First-principles data

1. bare monoclinic HfO2(001), surface Hf atom (bonded to 6 O; 0.9 Å below the adsorbate-free surface's top heavy atom) beside intact adsorbed trisilylamine, coverage 0.95 per nm²: PBEsol ΔSCF on r²SCAN+rVV10 geometries (remark: its lab check passed, but had no case like this; the surface is metastable, as it has a lower form; at best metastable, as a reacted form is lower; a bond of the surface opens; less sure for a transition metal in a compound) core-level Hf 4f7/2 binding-energy shift (relative to the substrate's own line) 0.10 eV